Calculated properties

Task: estimate the r²SCAN+D3(BJ) result for YS2 (C2/m).
Answer: lowest optical phonon at the zone centre (negative if imaginary) 87.94 cm⁻¹, mean electronic relative permittivity 6.274 and long-wavelength refractive index (mean over directions) 2.505

Q: What does PET-MAD-S 1.6 (machine-learned potential) give for AgSc3As2Te2 (P-4m2)?
A: The lowest optical phonon at the zone centre (negative if imaginary) is 15.56 cm⁻¹.

Task: estimate the DFT (PBEsol) result for Zr2Fe2Cu (C2/c).
Answer: lowest optical phonon at the zone centre (negative if imaginary) 90.09 cm⁻¹

Task: estimate the PET-OMat-S+D3(BJ) (machine-learned potential) result for C32H34N2O2S2 (P-1).
Answer: lowest optical phonon at the zone centre (negative if imaginary) 36.64 cm⁻¹

Task: estimate the PET-OMAD-S+D3(BJ) (machine-learned potential) result for Ag2ZnGeSSe3 (Cm).
Answer: lowest optical phonon at the zone centre (negative if imaginary) 35.51 cm⁻¹

Task: estimate the r2SCAN meta-GGA result for Ti4CdAg (Pmmn).
Answer: lowest optical phonon at the zone centre (negative if imaginary) 68.59 cm⁻¹

Task: estimate the SevenNet-l3i5 (machine-learned potential) result for NiCu2In3 (P3m1).
Answer: lowest optical phonon at the zone centre (negative if imaginary) 27.48 cm⁻¹

Q: What does MACE-MPA-0 (machine-learned potential) give for ScHf2Ru9 (R-3m)?
A: The lowest optical phonon at the zone centre (negative if imaginary) is -74.92 cm⁻¹.